Computed values

Task: estimate the DFT-PBEsol result for RhCu₂Al₂ (space group P3m1).
Answer: near-Fermi-level density of states (DOS, window half-width ≈ 0.2 eV) 0.421 states/eV per atom, GH 50.48 GPa, modulus of elasticity (Hill average) 135.1 GPa, stiffness matrix element C11 214.0 GPa, stiffness matrix element C12 110.7 GPa and stiffness matrix element C13 81.44 GPa

Task: estimate the DFT-PBEsol result for CaCuAl₆ (space group P4/mmm).
Answer: near-Fermi-level density of states (DOS, window half-width ≈ 0.2 eV) 0.224 states/eV per atom, GH 45.07 GPa, modulus of elasticity (Hill average) 112.3 GPa, stiffness matrix element C11 128.3 GPa, stiffness matrix element C12 23.61 GPa and stiffness matrix element C13 59.06 GPa

Task: estimate the r²SCAN+SOC result for HfCuSn (space group P6₃mc) (uniaxial strain ε = -1% along [11̄00]).
Answer: near-Fermi-level density of states (DOS, window half-width ≈ 0.2 eV) 0.355 states/eV per atom

Q: What does DFT-PBEsol give for Co₂GaGe (space group Fm3̄m) (under biaxial strain of +4.5% in the (001) plane)?
A: The near-Fermi-level density of states (DOS, window half-width ≈ 0.2 eV) is 0.641 states/eV per atom, the average Fermi velocity is 2.999 10⁵ m/s, the spin polarization near EF is -4.64 %, the maximum site-projected spin moment is 0.584 μ_B, the energy relative to the unstrained structure is 34.99 meV/atom and the mean in-plane stress σ∥ (positive = tensile) is 9.809 GPa.

Q: What does DFT-r2SCAN give for hexagonal Ni₂Si?
A: The near-Fermi-level density of states (DOS, window half-width ≈ 0.2 eV) is 0.547 states/eV per atom.

Task: estimate the optB86b-vdW result for Ti₅Pd (space group Cmmm).
Answer: near-Fermi-level density of states (DOS, window half-width ≈ 0.2 eV) 1.370 states/eV per atom

Q: What does DFT-r2SCAN give for VAuGa (space group P6̄2m) (remark: not the ground state)?
A: The near-Fermi-level density of states (DOS, window half-width ≈ 0.2 eV) is 0.741 states/eV per atom, the spin polarization near EF is 72.87 % and the maximum site-projected spin moment is 2.347 μ_B.

Q: What does DFT-r2SCAN give for SrZn₂Ge₂ (space group C2/m)?
A: The near-Fermi-level density of states (DOS, window half-width ≈ 0.2 eV) is 0.111 states/eV per atom and the ⟨ρλ⟩ (orientational average) is 94.86 10⁻¹⁶ Ω m².

Task: estimate the DFT-r2SCAN result for Co₂FeGa (space group P4/mmm) (lattice parameters set to Co₂FeAl values).
Answer: near-Fermi-level density of states (DOS, window half-width ≈ 0.2 eV) 0.397 states/eV per atom, average Fermi velocity 3.958 10⁵ m/s, spin polarization near EF 0.03 % and maximum site-projected spin moment 2.991 μ_B

Q: What does MS-PBEl give for Zr₃HfN₂ (space group Amm2) (lattice parameters set to Zr₃TiN₂ values)?
A: The near-Fermi-level density of states (DOS, window half-width ≈ 0.2 eV) is 0.468 states/eV per atom.

Task: estimate the DFT (LDA) result for Zr₃Zn (space group Pm3̄n).
Answer: near-Fermi-level density of states (DOS, window half-width ≈ 0.2 eV) 0.846 states/eV per atom

Task: estimate the r²SCAN+rVV10 result for Nb₃Co₂Cu (space group P3̄m1).
Answer: near-Fermi-level density of states (DOS, window half-width ≈ 0.2 eV) 0.804 states/eV per atom